Computed values

compound & symmetry & case & method & result \\
\hline
La3In2Ge(10-10) & P-3m1 & 18.6-Å-thick slab & r²SCAN & mean distance to the nearest neighbour 3.162 Å; distance between the film's outermost nuclei 17.29 Å; shortest distance between two atoms 3.070 Å \\
LiCuAl2Se4 & I-4 & Pb substituting for Li, 1 in 8 & HSE & calculated widest gap near the Fermi level 2.651 eV; calculated gap between filled and empty levels 0.000 eV \\
BaO6Cl2 & Fdd2 & N substituting for O (site 2 of 3), 1 out of 24 & r²SCAN & net spin moment of the cell 1 μB; largest spin moment on one atom 0.366 μB \\
La3IrNi2Sn3(10-10) & P-62m & 12.8-Å-thick slab & HSE & density of states within about 0.2 eV of the Fermi level 0.334 states/eV per atom \\